Computed values

DFT (PBEsol) run on Al6N5As [R3], Er replacing Al (ErAl) (site 2 of 4), 1 out of 12 finished: lattice constant a = 5.653 Å, c = 15.96 Å, average distance from the impurity site to the 3 nearest atoms = 2.196 Å, change in cell volume per atom = 2.932 %
hybrid DFT (HSE06) run on Si4CGe3 [P3m1], Sn replacing C (SnC), 1 out of 4 finished: electronic density of states near the Fermi level (within about 0.4 eV) = 0.104 states/eV per atom
r²SCAN+D3(BJ) run on Ti8AlS9 [R3m], large pair separation (remark: doubtful: the cell, or its vacuum, may be too small for this result) finished: energy of the pair relative to the two isolated defects = -0.018 eV
r²SCAN+rVV10 run on W6Ag [R-3], (10-11) facet, film thickness 7.8 Å finished: workfunction = 4.38 eV
hybrid DFT (HSE06) run on MnTiF6 (manganese hexafluorotitanate) [Fm-3m], O replacing F (OF), 1 out of 24 finished: calculated largest Eg near the Fermi energy = 2.375 eV, calculated energy gap between occupied and unoccupied states = 2.375 eV, total spin magnetic moment of the cell = 19 μB, max. atomic spin moment ms = 4.458 μB
DFT (PBEsol) run on Ge7S2Se2Te3 [Cm], neutral Se vacancy (VSe) (site 1 of 2), 56 atoms per supercell, pure elements as reference finished: energy of formation = 2.43 eV
DFT (r2SCAN) run on Sc3Rh2Pt [P4/mmm], Ti replacing Sc (TiSc) (next to 4 Pt and 4 Rh), x_Ti = 8.33% finished: average distance from the impurity site to the 8 nearest atoms = 2.729 Å, change in cell volume per atom = -0.903 %
DFT (PBEsol) run on La2FeAlO6 [I4/m], (100) facet, film thickness 10.8 Å (remark: not the ground state) finished: calculated bandgap energy = 0.22 eV
vdW-DF run on Ba2CuO3 [Immm] finished: electronic density of states near the Fermi level (within about 0.4 eV) = 0.128 states/eV per atom
DFT (PBEsol) run on Ga5N2PAs2 [R3m] finished: shear modulus (VRH average) = 43.46 GPa, Young's modulus (Voigt–Reuss–Hill average) = 112.7 GPa, elastic stiffness constant C11 = 144.1 GPa, elastic stiffness constant C12 = 68.20 GPa, elastic stiffness constant C13 = 52.92 GPa, elastic stiffness constant C33 = 200.7 GPa
hybrid DFT (HSE06) run on CaSn2P2 [R-3m] finished: electronic density of states near the Fermi level (within about 0.4 eV) = 0.093 states/eV per atom
DFT (PBEsol) run on CaPd3S4 [Pm-3n], neutral Ca vacancy (VCa), supercell of 32 atoms (remark: doubtful: the moment doesn't fit the electron count, so bands are partly filled on this k-mesh) finished: total spin magnetic moment of the cell = 1.333 μB, max. atomic spin moment ms = 0.070 μB
DFT (PBEsol) run on Cu6Zn [R-3] finished: cell volume per atom = 11.6 Å³ per atom
r²SCAN+D3(BJ) run on ZrNb2Te6 [C2/m], nanosheet, 1-layer slab (remark: doubtful: the cells may differ in a second way, such as a distortion that only some of them made, so their differences needn't come from the stated change) finished: nearest-neighbor distance averaged over all atoms = 2.818 Å
DFT (r2SCAN) run on ordered CdSe0.375Te0.625 [Cm], neutral Cd vacancy (VCd) (site 4 of 5), supercell of 32 atoms finished: mean outward NN displacement Δr around the defect = -0.196 Å, maximum atomic displacement in the host lattice = 0.261 Å
optB88-vdW run on Mg4IrCu [P4/mmm] finished: electronic density of states near the Fermi level (within about 0.4 eV) = 0.273 states/eV per atom
hybrid DFT (HSE06) run on Ba4SbI5 [C2/m], (100) facet, film thickness 10.1 Å finished: calculated smallest direct gap = 2.155 eV
rev-vdW-DF2 run on PdPtSb2 [P-3m1] finished: electronic density of states near the Fermi level (within about 0.4 eV) = 0.512 states/eV per atom
hybrid DFT (HSE06) run on Y2Pd5Si2 [P4/mmm], Bi replacing Si (BiSi), 1 out of 8 finished: substitutional energy = 1.84 eV
hybrid DFT (HSE06) run on W2NiB2 [Immm], (010) facet, film thickness 6.8 Å (remark: doubtful) finished: electronic density of states near the Fermi level (within about 0.2 eV) = 0.198 states/eV per atom
rVV10 run on Hf2VS4Te2 [C2/m] (remark: without LO-TO splitting) finished: maximum zone-center phonon frequency (no LO-TO splitting) = 333 1/cm
DFT-LDA run on NbSn4S8Se2 [P-3m1], Bi replacing Sn (BiSn) (next to 3 S and 3 Se), 1 out of 16 finished: electronic density of states near the Fermi level (within about 0.4 eV) = 0.227 states/eV per atom
M05-2X run on In3P2O8 [I-43d] finished: calculated largest Eg near the Fermi energy = 7.344 eV, calculated energy gap between occupied and unoccupied states = 7.344 eV
TM run on Hf3Se [Cmcm], Zr substituting for Hf (15-fold site), 1 in 18 finished: electronic density of states near the Fermi level (within about 0.4 eV) = 0.648 states/eV per atom
PET-OMat-S (machine-learned potential) run on Zr2RuPd [P4/mmm] finished: compression modulus = 150 GPa
DFT (PBEsol) run on LaYAgAl [P4mm], (110) facet, film thickness 10.1 Å finished: workfunction = 3.13 eV
hybrid DFT (HSE06) run on ScHf2Pt2 [P4/mbm], neutral Sc vacancy (VSc), supercell of 30 atoms finished: electronic density of states near the Fermi level (within about 0.4 eV) = 0.596 states/eV per atom
PET-OMat-S (machine-learned potential) run on La6CuAuAl6Si4 [P-62m] finished: elastic stiffness constant C44 = 59.91 GPa, ω_max(Γ) of the simulation cell = 281.5 1/cm, ΔE_mix vs. P-62m La3CuAl3Si2 and P-62m La3AuAl3Si2 = -1.040 meV per atom, VRH Poisson's ratio = 0.280, longitudinal wave velocity of the polycrystalline aggregate = 4.639 km s⁻¹, transverse wave speed cT in a polycrystalline solid = 2.563 km s⁻¹
DFT (PBEsol) run on UCoO4 [Imma], Fe replacing Co (FeCo), 1 out of 4 finished: lattice constant a = 6.487 Å, lattice parameter b = 6.828 Å, c = 6.295 Å, average distance from the impurity site to the 6 nearest atoms = 2.054 Å, change in cell volume per atom = 0.427 %
hybrid DFT (HSE06) run on PuSi2 (plutonium disilicide) [P6/mmm], neutral Pu vacancy (VPu), supercell of 36 atoms (remark: not the ground state) finished: electronic density of states near the Fermi level (within about 0.4 eV) = 0.400 states/eV per atom, spin polarization around the Fermi energy = -4.16 %, total spin magnetic moment of the cell = 59.33 μB, max. atomic spin moment ms = 5.059 μB
r²SCAN+D3(BJ) run on Hf3TiS2Se4Te2 [Cm] finished: volumetric mass density = 6.638 g/cm^3, nearest-neighbor distance averaged over all atoms = 2.585 Å, lattice constant a = 12.78 Å, lattice parameter b = 7.414 Å, c = 9.010 Å, lattice angle β of the conventional cell = 134.4 deg
rev-vdW-DF2 run on IrNiSi [F-43m], Sb replacing Si (SbSi), 1 out of 8 finished: electronic density of states near the Fermi level (within about 0.4 eV) = 0.401 states/eV per atom